Computed values

When MgGeO3 (P21/m) (at 4 GPa) is calculated with r2SCAN+D3(BJ), the electron effective mass is 0.38 m_0.
We ran r2SCAN meta-GGA on AlGaTeSSe (#7) and found that its electron effective mass is 0.64 m_0.
We ran r2SCAN meta-GGA on Mg2Hg3ZnS6 (#156) and found that its electron effective mass is 0.14 m_0.
We ran HISS on C3H12AlN (#160) and found that its electron effective mass is 1.60 m_0.
We ran DFT (PBEsol) on Cs8SeSTe2 (#10) and found that its electron effective mass is 0.32 m_0.
We ran r2SCAN meta-GGA on Ga2Al4P3Sb3 (P-4m2) (-3.6% biaxial strain in the (001) plane, other dimensions held) and found that its electron effective mass is 0.27 m_0.
When TlYbF3 (#221) is calculated with HSE06 hybrid DFT, the electron effective mass is 0.44 m_0.
We ran SG4 on Li2BeSnSe4 (#82) (under an applied pressure of 0.5 GPa) and found that its electron effective mass is 0.29 m_0.
We ran r2SCAN+rVV10 on C10H7P3 (#2) and found that its electron effective mass is 0.96 m_0.
We ran DFT (PBEsol) on TiTeSe4O12 (#2) and found that its electron effective mass is 1.40 m_0.
We ran r2SCAN meta-GGA on Cs2BaF4 (#139) and found that its electron effective mass is 0.50 m_0.
We ran HSE06 hybrid DFT on rhombohedral KNbO3 (R3m) (-4.5% biaxial strain in the (11-20) plane, other dimensions held) and found that its electron effective mass is 0.42 m_0.
We ran DFT (PBEsol) on Ta2MoO8 (#35) ((100) in-plane biaxial strain of +2.4%, no out-of-plane cell relaxation) (remark: doubtful) and found that its electron effective mass is 4.24 m_0.
When Pb4SnSTe4 (#166) is calculated with r2SCAN-L (remark: doubtful), the electron effective mass is 0.16 m_0.
When SnBrI (#62) is calculated with DFT-LDA (remark: doubtful), the electron effective mass is 0.30 m_0.
When Bi4S3Te3 (#8) is calculated with DFT-LDA, the electron effective mass is 0.23 m_0.